Computed values

Calculations on Sc2HfZnN (space group P4/mmm) with r2SCAN meta-GGA yield a G of 101 GPa, an E of 240 GPa, a Poisson ratio of 0.19, a mass per unit volume of 6.93 g/cm³, a K of 130 GPa and a universal anisotropy index A^U of 0.07.
With r2SCAN meta-GGA, we obtain for ErPt₃Al₅ (space group Pnma) an imaginary part of the dielectric constant due to interband transitions at 3 eV of 11 and an imaginary part of the dielectric constant due to interband transitions at 5 eV of 8.0.
Calculations on Ti₄InC₂Bi (space group P6̄m2) with r2SCAN meta-GGA yield an elastic constant C11 of 261 GPa, an elastic constant C12 of 97.7 GPa, an elastic constant C13 of 57.1 GPa, an elastic constant C33 of 231 GPa and an elastic constant C44 of 75.3 GPa.
With r2SCAN meta-GGA, we obtain for ZrCo₄Pd (space group F4̄3m) an imaginary part of the dielectric constant due to interband transitions at 0.5 eV of 78, an imaginary part of the dielectric constant due to interband transitions at 0.75 eV of 56, an imaginary part of the dielectric constant due to interband transitions at 1 eV of 57, an imaginary part of the dielectric constant due to interband transitions at 1.25 eV of 50, an imaginary part of the dielectric constant due to interband transitions at 1.5 eV of 41 and an imaginary part of the dielectric constant due to interband transitions at 2 eV of 22.